Simulation summary

Compound, Space group, System, Functional, Volume per atom [Å³/atom]
GdO2, No. 225, at 4 GPa, rSCAN, 13.1
MnRh2Lu, Fm-3m, -, DFT (PBEsol), 15.7